Calculated properties

With PBEsol on rescaled r2SCAN geometries, we obtain for a freestanding 0.71 nm (100) film of cubic CoSi₂ (Fm3̄m, no. 225) (5 atomic layers, both faces Si-terminated, with 7.1 O atoms/nm² adsorbed in an ordered layer on the top face) (remark: not checked against measurements) a surface binding energy per adsorbed O atom with respect to ½ O₂ (negative if favourable, not ZPE-corrected) of -3.24 eV.

Calculations on a freestanding 0.61 nm (100) film of cubic Al₃Sc (Pm3̄m, no. 221) (3 atomic layers, both faces Al-terminated, with 6 O atoms/nm² adsorbed in an ordered layer on the top face) with r²SCAN (remark: not checked against measurements) yield a surface binding energy per adsorbed O atom with respect to ½ O₂ (negative if favourable, not ZPE-corrected) of -4.03 eV.